Calculated properties

1. SrCd2Ge2 (I4/mmm, No. 139), aluminum-for-germanium substitution (Al_Ge), 1 in every 10 substituted: r2SCAN meta-GGA density of states N(E) averaged over approximately E_F ± 0.4 eV 0.283 states/eV per atom
2. MoFeGa (P-62m), Ti substituting for Mo, 1 in 9: SCAN+rVV10 (remark: doubtful: the average over energy may be far from the value at the Fermi level itself, and can even change the other way) density of states N(E) averaged over approximately E_F ± 0.4 eV 0.444 states/eV per atom
3. AuIn (P2_1/m, No. 11), neutral missing gold atom (v_Au), 24-site supercell: SCAN+rVV10 density of states N(E) averaged over approximately E_F ± 0.4 eV 0.312 states/eV per atom
4. V3Mo5N8 (P-3m1, No. 164), arsenic-for-nitrogen substitution (As_N) (next to 3 Mo and 3 V), 1 in every 16 substituted: DFT (PBEsol) density of states N(E) averaged over approximately E_F ± 0.4 eV 0.478 states/eV per atom
5. Ca2TiNi3As4 (C222, No. 21), lead-for-arsenic substitution (Pb_As) (site 3 of 3), 1 in every 12 substituted: TASK (remark: doubtful: the average over energy may be far from the value at the Fermi level itself, and can even change the other way) density of states N(E) averaged over approximately E_F ± 0.4 eV 0.404 states/eV per atom
6. TiFe2Al5 (I4/mmm), Cd substituting for Al (13-fold site), 1 in 20: HSE06 hybrid DFT (remark: doubtful: the cells may differ in a second way, such as a distortion that only some of them made, so their differences needn't come from the stated change) density of states N(E) averaged over approximately E_F ± 0.4 eV 0.232 states/eV per atom, spin polarization ratio near the Fermi energy 2.08 %, net magnetic moment of the simulation cell (spin only) 19.76 μ_B, highest spin moment of any atom 2.896 μ_B
7. ZrCoSiGe (R3m, No. 160): DFT (PBEsol) density of states N(E) averaged over approximately E_F ± 0.4 eV 0.559 states/eV per atom
8. Hf6InAl (P4/mmm, No. 123), neutral aluminum antisite on the hafnium site (Al_Hf) (next to 4 Al and 8 Hf), 32-site supercell: DFT (PBEsol) density of states N(E) averaged over approximately E_F ± 0.4 eV 0.825 states/eV per atom
9. SrAg2InGa (Imm2, No. 44), neutral interstitial gallium (Ga_i), 25-site supercell: WC density of states N(E) averaged over approximately E_F ± 0.4 eV 0.406 states/eV per atom
10. Nb4BSi (P4/mcc, No. 124): MS1 density of states N(E) averaged over approximately E_F ± 0.4 eV 0.475 states/eV per atom
11. CaRh2O6 (P-31m, No. 162): r2SCAN meta-GGA density of states N(E) averaged over approximately E_F ± 0.4 eV 0.385 states/eV per atom, spin polarization ratio near the Fermi energy -69.56 %, highest spin moment of any atom 0.904 μ_B
12. Rh3Ni (Pm-3m, No. 221): DFT (PBEsol) density of states N(E) averaged over approximately E_F ± 0.4 eV 1.463 states/eV per atom, spin polarization ratio near the Fermi energy -6.27 %, highest spin moment of any atom 0.810 μ_B
13. HfZr4TiN6 (P3m1, No. 156), molybdenum-for-zirconium substitution (Mo_Zr) (site 1 of 4), 1 in every 16 substituted: DFT (PBEsol) density of states N(E) averaged over approximately E_F ± 0.4 eV 0.346 states/eV per atom
14. TaRh2Zn (I4/mmm, No. 139): BEEF-vdW density of states N(E) averaged over approximately E_F ± 0.4 eV 0.345 states/eV per atom
15. B3NPAs (Cm, No. 8), neutral missing boron atom (v_B) (next to 2 N), 24-site supercell: GFN1-xTB (tight binding) density of states N(E) averaged over approximately E_F ± 0.4 eV 0.217 states/eV per atom
16. Sr2Au4AgSn3 (P-4m2), neutral Au-on-Sn antisite (4-fold site), 30-atom cell: HSE06 hybrid DFT density of states N(E) averaged over approximately E_F ± 0.4 eV 0.330 states/eV per atom